We ran DFT (r2SCAN) on interstitial Ag in amorphous Ga2O3 (mean over sites, Fermi level at the valence band's top, against fcc Ag) (remark: the same calculation in HSE06 failed its lab check; a learned potential made the glass; only 3 of 6 sites gave a value) and found that its E_f (q = -1) is 5.93 eV.

When Si on Zn's site in amorphous ZnSnO3 (mean over sites, Fermi level at the valence band's top, against Si and hcp Zn) is calculated with DFT (r2SCAN) (remark: the same calculation in HSE06 failed its lab check; a learned potential made the glass), the E_f (q = +2) is -5.56 eV.

When an interstitial F atom in amorphous aluminum-silicon-oxygen (25 at.% Al, 12.5 at.% Si and 62.5 at.% O) (site average at EF = Ev, μ from the F₂ molecule) is calculated with DFT (r2SCAN) (remark: the same calculation in HSE06 failed its lab check; a learned potential made the glass), the E_f (q = 0) is -1.34 eV and the E_f (q = -1) is -0.96 eV.

We ran DFT (r2SCAN) on Cd on Si's site in amorphous Si2N2O (mean over sites, Fermi level at the valence band's top, against hcp Cd and Si) (remark: the same calculation in HSE06 failed its lab check in oxides; a learned potential made the glass) and found that its E_f (q = 0) is 7.10 eV, its E_f (q = -1) is 7.93 eV and its E_f (q = -2) is 9.07 eV.

When interstitial F in amorphous HfSiO4 (mean over sites, Fermi level at the valence band's top, against F2 molecules) is calculated with hybrid DFT (HSE06) (remark: this method failed its lab check; a learned potential made the glass), the E_f (q = -1) is 0.20 eV.

When O-site H in amorphous zirconium-oxygen (33.3 at.% Zr and 66.7 at.% O) (site average at EF = Ev, μ values from the H₂ and O₂ molecules) is calculated with DFT (r2SCAN) (remark: the same calculation in HSE06 failed its lab check; a learned potential made the glass), the E_f (q = +1) is 1.63 eV, the E_f (q = 0) is 5.37 eV and the E_f (q = -1) is 9.18 eV.

We ran hybrid DFT (HSE06) on O-site F in amorphous aluminum-magnesium-oxygen (28.6 at.% Al, 14.3 at.% Mg and 57.1 at.% O) (site average at EF = Ev, μ values from the F₂ and O₂ molecules) (remark: this method failed its lab check; a learned potential made the glass) and found that its E_f (q = +1) is -3.19 eV and its E_f (q = 0) is 1.97 eV.

We ran DFT (r2SCAN) on Si-site As in a-Si₃N₄ (averaged across sites, EF - E_VBM = 0 eV, reservoirs: black arsenic and elemental silicon) (remark: the same calculation in HSE06 failed its lab check in oxides; a learned potential made the glass) and found that its E_f (q = +1) is 3.50 eV, its E_f (q = 0) is 5.11 eV and its E_f (q = -1) is 6.34 eV.

We ran DFT (r2SCAN) on O-site H in amorphous aluminum-nitrogen-oxygen (42.9 at.% Al, 14.3 at.% N and 42.9 at.% O) (site average at EF = Ev, μ values from the H₂ and O₂ molecules) (remark: the same calculation in HSE06 failed its lab check in oxides; a learned potential made the glass) and found that its E_f (q = +1) is 3.33 eV, its E_f (q = 0) is 6.59 eV and its E_f (q = -1) is 9.28 eV.

We ran DFT (r2SCAN) on Ga-site Tl in amorphous indium-gallium-zinc-oxygen (14.3 at.% In, 14.3 at.% Ga, 14.3 at.% Zn and 57.1 at.% O) (site average, EF = 0 at the VBM, chemical potentials from hcp Tl and alpha-Ga) (remark: the same calculation in HSE06 failed its lab check; a learned potential made the glass) and found that its E_f (q = +1) is 3.77 eV, its E_f (q = 0) is 3.77 eV, its E_f (q = -1) is 5.73 eV and its E_f (q = -2) is 7.20 eV.

When an interstitial C atom in amorphous indium-oxygen (40 at.% In and 60 at.% O) (site-mean value, EF = 0 eV relative to the VBM, graphite as the carbon reservoir) is calculated with DFT (r2SCAN) (remark: the same calculation in HSE06 failed its lab check; a learned potential made the glass; only 2 of 5 sites gave a value), the E_f (q = +2) is -1.02 eV.

When Al-site Nb in amorphous lanthanum-aluminum-oxygen (20 at.% La, 20 at.% Al and 60 at.% O) (average over sites, Fermi level at the valence band maximum, μ_Nb from bcc Nb and μ_Al from fcc Al) is calculated with DFT (r2SCAN) (remark: the same calculation in HSE06 failed its lab check; a learned potential made the glass), the E_f (q = +2) is -2.32 eV, the E_f (q = +1) is 0.43 eV, the E_f (q = 0) is 3.76 eV and the E_f (q = -1) is 7.66 eV.

When an interstitial N atom in amorphous lanthanum-hafnium-oxygen (18.2 at.% La, 18.2 at.% Hf and 63.6 at.% O) (site average at EF = Ev, μ from the N₂ molecule) is calculated with DFT (r2SCAN) (remark: the same calculation in HSE06 failed its lab check; a learned potential made the glass), the E_f (q = +1) is 1.48 eV, the E_f (q = 0) is 3.12 eV, the E_f (q = -1) is 4.82 eV, the E_f (q = -2) is 7.16 eV and the E_f (q = -3) is 8.85 eV.

When an O vacancy defect in amorphous hafnium-silicon-nitrogen-oxygen (18.2 at.% Hf, 18.2 at.% Si, 18.2 at.% N and 45.5 at.% O) (site average at EF = Ev, μ from the O₂ molecule) is calculated with hybrid DFT (HSE06) (remark: this method failed its lab check in oxides; a learned potential made the glass), the E_f (q = +2) is 0.25 eV, the E_f (q = +1) is 3.35 eV, the E_f (q = 0) is 5.37 eV, the E_f (q = -1) is 9.17 eV and the E_f (q = -2) is 13.03 eV.

When Ge on Al's site in amorphous AlN (mean over sites, Fermi level at the valence band's top, against Ge and fcc Al) is calculated with DFT (r2SCAN) (remark: the same calculation in HSE06 failed its lab check in oxides; a learned potential made the glass), the E_f (q = +1) is 1.90 eV, the E_f (q = 0) is 3.57 eV and the E_f (q = -1) is 5.01 eV.

We ran DFT (r2SCAN) on an interstitial Al atom in amorphous titanium-oxygen (33.3 at.% Ti and 66.7 at.% O) (EF = E_VBM, μ_Al = E(fcc Al) per atom, average over sites) (remark: the same calculation in HSE06 failed its lab check; a learned potential made the glass) and found that its E_f (q = +3) is -10.41 eV, its E_f (q = +2) is -7.66 eV and its E_f (q = +1) is -4.81 eV.

We ran hybrid DFT (HSE06) on interstitial F in amorphous SnO2 (mean over sites, Fermi level at the valence band's top, against F2 molecules) (remark: this method failed its lab check; a learned potential made the glass) and found that its E_f (q = 0) is -0.64 eV and its E_f (q = -1) is 0.48 eV.

We ran DFT (r2SCAN) on Mn on Zr's site in amorphous Zr2Al2O7 (mean over sites, Fermi level at the valence band's top, against δ-Mn and ω-Zr) (remark: the same calculation in HSE06 failed its lab check; a learned potential made the glass) and found that its E_f (q = +1) is 5.83 eV, its E_f (q = 0) is 5.99 eV, its E_f (q = -1) is 7.25 eV and its E_f (q = -2) is 9.76 eV.

When an O vacancy defect in amorphous aluminum-hafnium-oxygen (25 at.% Al, 12.5 at.% Hf and 62.5 at.% O) (site average at EF = Ev, μ from the O₂ molecule) is calculated with DFT (r2SCAN) (remark: the same calculation in HSE06 failed its lab check; a learned potential made the glass), the E_f (q = +2) is -0.41 eV, the E_f (q = +1) is 3.06 eV, the E_f (q = 0) is 6.45 eV, the E_f (q = -1) is 10.77 eV and the E_f (q = -2) is 15.21 eV.

We ran DFT (r2SCAN) on an interstitial Au atom in amorphous aluminum-oxygen (40 at.% Al and 60 at.% O) (EF = E_VBM, μ_Au = E(fcc Au) per atom, average over sites) (remark: the same calculation in HSE06 failed its lab check; a learned potential made the glass) and found that its E_f (q = +3) is 1.21 eV, its E_f (q = +2) is 1.32 eV, its E_f (q = +1) is 1.39 eV, its E_f (q = 0) is 3.94 eV and its E_f (q = -1) is 6.15 eV.

We ran DFT (r2SCAN) on O-site Br in amorphous tantalum-oxygen (28.6 at.% Ta and 71.4 at.% O) (site average, EF = 0 at the valence band edge, reference phases: solid Br₂, O₂ molecule) (remark: the same calculation in HSE06 failed its lab check; a learned potential made the glass) and found that its E_f (q = +1) is 0.85 eV, its E_f (q = 0) is 4.71 eV and its E_f (q = -1) is 8.29 eV.

We ran hybrid DFT (HSE06) on O-site F in amorphous silicon-nitrogen-oxygen (36.4 at.% Si, 18.2 at.% N and 45.5 at.% O) (site average at EF = Ev, μ values from the F₂ and O₂ molecules) (remark: this method failed its lab check in oxides; a learned potential made the glass; HSE06 spreads holes too much in silica; the carrier often lies away from the defect) and found that its E_f (q = 0) is 1.97 eV and its E_f (q = -1) is 5.65 eV.

We ran DFT (r2SCAN) on an interstitial C atom in amorphous scandium-oxygen (40 at.% Sc and 60 at.% O) (site-mean value, EF = 0 eV relative to the VBM, graphite as the carbon reservoir) (remark: the same calculation in HSE06 failed its lab check; a learned potential made the glass) and found that its E_f (q = +4) is -5.20 eV, its E_f (q = +3) is -2.38 eV, its E_f (q = +2) is -1.00 eV, its E_f (q = +1) is 1.83 eV, its E_f (q = 0) is 4.44 eV and its E_f (q = -1) is 7.09 eV.

When an interstitial Cu atom in amorphous silicon-oxygen (33.3 at.% Si and 66.7 at.% O) (EF = E_VBM, μ_Cu = E(fcc Cu) per atom, average over sites) is calculated with DFT (r2SCAN) (remark: the same calculation in HSE06 failed its lab check; a learned potential made the glass), the E_f (q = +2) is -0.83 eV, the E_f (q = +1) is -0.93 eV, the E_f (q = 0) is 3.60 eV and the E_f (q = -1) is 8.27 eV.